1. amorphous Al2O3 film surface with an areal OH density of 7.2/nm², reaction [C6H5N]H* + HfCl4 → [C6H5N]HfCl3* + HCl at a full inhibitor layer of aniline (bound by aniline + OH* → C6H6N* + H2O; 4.5 per nm²), less one molecule per cell,, 1.11 nm² cell: rev-vdW-DF2//r²SCAN+rVV10 (remark: not checked against measurements; one patch of a glass that a learned potential made; the slab has a lower form) E_TS relative to the separated reactants 0.54 eV, ΔE‡ (from the adsorbed state) 1.64 eV, reaction energy from the separated reactants to the adsorbed products 0.23 eV, overall reaction energy, separated reactants to separated products -0.21 eV
2. amorphous HfO2 film surface with an areal OH density of 6.7/nm², reaction O-H* + Hf(NMe2)4 → O-Hf(NMe2)3* + HNMe2 (Hf(NMe2)4 = tetrakis(dimethylamido)hafnium) at a full inhibitor layer of hexamethyldisilazane (bound by SiMe3(NHSiMe3) + H* → SiC3H9* + SiC3H11N; 2.5 per nm²), less one molecule per cell,, 1.19 nm² cell: ωB97M-V//r²SCAN+rVV10 (remark: not checked against measurements; from a constrained structure, not a true saddle; one patch of a glass that a learned potential made; the top may be a constrained point on the way into the layer) E_TS relative to the separated reactants -1.03 eV, inhibitor-induced shift in transition-state energy (inhibited minus uninhibited surface, each at its best site) 1.09 eV
3. amorphous SiO2 film surface with an areal OH density of 4.1/nm², reaction [C2H3O2]* + Ru(EtCp)2 → EtCp* + [C2H3O2]Ru(EtCp) (Ru(EtCp)2 = bis(ethylcyclopentadienyl)ruthenium) at a full inhibitor layer of acetic acid (bound by AcOH + OH* → C2H3O2* + H2O; 3.4 per nm²), less one molecule per cell,, 1.45 nm² cell: rev-vdW-DF2//r²SCAN+rVV10 (remark: not checked against measurements; from a constrained structure, not a true saddle; one patch of a glass that a learned potential made; the slab has a lower form) E_TS relative to the separated reactants 2.23 eV, ΔE‡ (from the adsorbed state) 2.92 eV
4. clean tungsten (110) surface, reaction Zr(NMe2)4 → C8H23N4Zr* + H* (by C-H scission; Zr(NMe2)4 = tetrakis(dimethylamido)zirconium) at a full inhibitor layer of bis(dimethylamino)dimethylsilane (bound by SiMe2(NMe2)2 → SiC4H12N* + C2H6N*; 1.3 per nm²), 1.48 nm² cell: optB88-vdW//r²SCAN+rVV10 (remark: not checked against measurements) E_TS relative to the separated reactants 0.75 eV, ΔE‡ (from the adsorbed state) 1.72 eV, inhibitor-induced shift in transition-state energy (inhibited minus uninhibited surface, each at its best site) 3.83 eV
5. amorphous Si3N4, surface groups: 4.3 NH2/nm² + 4.3 NH/nm², reaction Ta(NtBu)(NMe2)3 → TaC10H27N4* (in which the surface's N-Si bond parts; Ta(NtBu)(NMe2)3 = (tert-butylimido)tris(dimethylamido)tantalum), 1.16 nm² cell: r²SCAN+rVV10 (remark: this method missed its lab check on barriers; its edge-sharing tetrahedra may be unusually reactive; one patch of a glass that a learned potential made; the slab has a lower form) E_TS relative to the separated reactants 0.09 eV
6. hydroxylated monoclinic ZrO2(-111) with 4.5 bridging OH nm⁻², reaction Hf(MeCp)2Me(OMe) → Hf(MeCp)2(OMe)* + Me* (Hf(MeCp)2Me(OMe) = methoxo(methyl)bis(methylcyclopentadienyl)hafnium), 1.33 nm² cell: optB88-vdW//r²SCAN+rVV10 (remark: r2SCAN+rVV10 missed its lab check on barriers) E_TS relative to the separated reactants -0.57 eV
7. bare TiN(100), reaction [C6H6N]* + Mo(C6H6)2 → [C6H6N]Mo(C6H6)* + C6H6 at a full inhibitor layer of aniline (bound by aniline → C6H6N* + ½ H2; 4.5 per nm²), less one molecule per cell,, 1.78 nm² cell: r²SCAN+rVV10 (remark: not checked against measurements; a structure isn't fully relaxed; an unconfirmed saddle; other bonds change too) E_TS relative to the separated reactants 1.21 eV
8. bare Ru(0001), reaction [C2H2O2]H* + RuO4 → [C2H2O2]ORuO2(OH)* at a full inhibitor layer of acetic acid (bound by AcOH → C2H3O2* + ½ H2; 7.6 per nm²), 1.57 nm² cell: r²SCAN+rVV10 (remark: not checked against measurements; from a constrained structure, not a true saddle) E_TS relative to the separated reactants 0.18 eV
9. clean molybdenum (110) surface, reaction MoCp2H2 → C10H11Mo* + H* (by C-H scission; MoCp2H2 = bis(cyclopentadienyl)dihydridomolybdenum) at a full inhibitor layer of (dimethylamino)trimethylsilane (bound by SiMe3(NMe2) → SiC5H14N* + ½ H2; 2.0 per nm²), 1.54 nm² cell: optB88-vdW//r²SCAN+rVV10 (remark: not checked against measurements; the inhibitors move aside, over an unknown barrier; the top may be a constrained point on the way into the layer) E_TS relative to the separated reactants -0.12 eV, inhibitor-induced shift in transition-state energy (inhibited minus uninhibited surface, each at its best site) 2.43 eV
10. silicon-rich hydrogenated amorphous silicon nitride (SiN:H) with 13% H (modelled as Si52N56H16), reaction Si-N + H2O → Si-OH + H-N of one molecule with one Si-N bond, lowest found in a search over such bonds: rev-vdW-DF2 on r²SCAN+rVV10 geometries (remark: barely checked against measurements; the glass is a bond-switching model; probably about 0.2 eV too low, to judge by coupled cluster on molecules) E(TS) − E(free molecule) − E(empty glass) -0.12 eV
11. fluorosilicate glass (SiOF) with 7% F (modelled as Si36F8O68), reaction Si-F + NH3 → Si-NH2 + HF of one molecule with one Si-F bond, at one 1.58 Å bond picked for a low transition state, with the attacked Si bonded to F at 1.58, O at 1.60, O at 1.61 and O at 1.62 Å, and the leaving F to Si at 1.58 Å, the 1st of 2 such: PBE0-D3(BJ) on r²SCAN+rVV10 geometries (remark: barely checked against measurements; the glass is a bond-switching model; other bonds change too; probably about 0.2 eV too low, to judge by coupled cluster on molecules; the highest of 2 saddles) E(TS) − E(free molecule) − E(empty glass) 0.54 eV, reaction barrier measured from the molecule's most stable state beside the bond 0.72 eV
12. amorphous hydrogenated silicon carbonitride (a-SiCN:H) containing 39 at.% hydrogen (Si36N22C28H54 model), reaction Si-CH3 + H2S → Si-SH + CH4 of one molecule with one Si-CH3 bond, at one 1.87 Å bond picked for a low product, with the attacked Si bonded to 2 N and 2 C, and the leaving C to 3 H and 1 Si at angles of 109°, 110° and 114° to the bond: PBE0-D3(BJ) on r²SCAN+rVV10 geometries (remark: barely checked against measurements; the glass is a bond-switching model; other bonds change too; probably about 0.2 eV too low, to judge by coupled cluster on molecules) E(TS) − E(free molecule) − E(empty glass) 1.74 eV, reaction barrier measured from the molecule's most stable state beside the bond 2.04 eV